DFT results

AlH₂I(ads) → AlHI(ads) + H(ads) on the Cu(111) surface; RPBE//rev-vdW-DF2; intrinsic activation energy of the surface step, from the adsorbed reactant: 0.09 eV; transition-state energy relative to the gas-phase reactant: -0.94 eV
reaction MoO* → Mo* + O* on Mo(110) precovered with 10.7 O per nm², 1.12 nm² surface supercell; rev-vdW-DF2 (remark: this method missed its lab check on clean surfaces' barriers; the layer rearranges into a higher form than its reference, and a lower one may exist; an adsorbed state may be short-lived; the layer has a lower arrangement that the search missed; the saddle has no imaginary mode on a rigid slab); intrinsic activation energy of the surface step, from the adsorbed reactant: 0.90 eV
the reaction CH3CH(CH3)CH2CH(CH3)CH3* → CH3CH(CH3)CH2C(CH3)CH3* + H* on Ru(0001); rev-vdW-DF2 (remark: this method missed its lab check); intrinsic activation energy of the surface step, from the adsorbed reactant: 0.82 eV; transition-state energy relative to the gas-phase reactant: 0.06 eV
reaction Ir(MeCp)(cod)* → Ir(cod)* + (MeCp)* on Ir(111), cod: 1,5-cyclooctadiene; r²SCAN+rVV10//rev-vdW-DF2 (remark: the same calculation in rev-vdW-DF2 missed its lab check; the saddle is mainly another motion than the bond's breaking); intrinsic activation energy of the surface step, from the adsorbed reactant: 0.91 eV; transition-state energy relative to the gas-phase reactant: -0.73 eV
the reaction CNH* → NH* + C* on Al/Sc-terminated Al3Sc(111); r²SCAN+rVV10//rev-vdW-DF2 (remark: the same calculation in rev-vdW-DF2 missed its lab check); intrinsic activation energy of the surface step, from the adsorbed reactant: 0.35 eV
reaction Rh(acac)(CO)2* → Rh(acac)(CO)* + CO* on Rh(211), acac: acetylacetonate; optB88-vdW//rev-vdW-DF2 (remark: the same calculation in rev-vdW-DF2 missed its lab check); intrinsic activation energy of the surface step, from the adsorbed reactant: 0.11 eV; transition-state energy relative to the gas-phase reactant: -3.97 eV
breakdown of CH₃CH already adsorbed on Al/Ni-terminated NiAl(110) into CH₃* and CH*; rev-vdW-DF2 (remark: this method missed its lab check); intrinsic activation energy of the surface step, from the adsorbed reactant: 1.08 eV
the reaction SiCl2OCH(CH2N(CH3)2)(CH3)* → dmap* + SiCl2* on Ni/Si-terminated NiSi(111), dmap: 1-dimethylamino-2-propoxide; r²SCAN+rVV10//rev-vdW-DF2 (remark: the same calculation in rev-vdW-DF2 missed its lab check); intrinsic activation energy of the surface step, from the adsorbed reactant: 0.44 eV
dissociation of SiF₄* into SiF₃* and F* on Si-terminated hexagonal MoSi₂(101̄1); optB88-vdW//rev-vdW-DF2 (remark: the same calculation in rev-vdW-DF2 missed its lab check); intrinsic activation energy of the surface step, from the adsorbed reactant: 1.00 eV; transition-state energy relative to the gas-phase reactant: 0.70 eV
decomposition of adsorbed CH₃N(C)CH₂C(CH)O to adsorbed CH₃N(C)CH₂CO and adsorbed CH on the Ni(111) surface; RPBE//rev-vdW-DF2; intrinsic activation energy of the surface step, from the adsorbed reactant: 0.66 eV
splitting of chemisorbed C₂H₅ into adsorbed C₂H₄ and a hydrogen adatom on Al-terminated θ-CuAl₂(001); RPBE//rev-vdW-DF2; intrinsic activation energy of the surface step, from the adsorbed reactant: 1.34 eV
elementary step CH₂N* → CH₂* + N* over the nitrogen-terminated (101̄1) facet of ε-phase TaN; optB88-vdW//rev-vdW-DF2 (remark: the same calculation in rev-vdW-DF2 missed its lab check); intrinsic activation energy of the surface step, from the adsorbed reactant: 1.50 eV
decomposition of SiFI₂* into SiI₂* and F* over Si/Ti-terminated TiSi₂(131) in the C54 phase (lattice constants ordered a < b < c); rev-vdW-DF2 (remark: this method missed its lab check; the barrier may be far too high, as the path may not begin at the reactant's lowest pose; further bonds break past the saddle); intrinsic activation energy of the surface step, from the adsorbed reactant: 0.51 eV
elementary step SiCl₂F* → SiCl₂* + F* at the Co/Si-terminated (100) surface of CoSi; RPBE//rev-vdW-DF2 (remark: the top lies below the separated reactants or products); intrinsic activation energy of the surface step, from the adsorbed reactant: 0.36 eV
elementary step *SiHN(C(CH₃)(NCH(CH₃)₂))(CH(CH₃)₂) → *iPr-amd + *SiH on δ-Ni₂Si(100) (Ni-terminated, axes b < a < c), iPr-amd: N,N'-diisopropylacetamidinate; rev-vdW-DF2 (remark: this method missed its lab check); intrinsic activation energy of the surface step, from the adsorbed reactant: 0.88 eV
C₂H₆* → C₂H₅* + H* step on the Al-terminated γ-TiAl(110) slab; rev-vdW-DF2 (remark: this method missed its lab check); intrinsic activation energy of the surface step, from the adsorbed reactant: 1.45 eV; transition-state energy relative to the gas-phase reactant: 1.26 eV
elementary step PF₂* → PF* + F* at the Al/Co-terminated (110) surface of CoAl; RPBE//rev-vdW-DF2; intrinsic activation energy of the surface step, from the adsorbed reactant: 0.33 eV
elementary step CH₂CC* → CHCC* + H* at the Al/Rh-terminated (110) surface of RhAl; RPBE//rev-vdW-DF2; intrinsic activation energy of the surface step, from the adsorbed reactant: 1.24 eV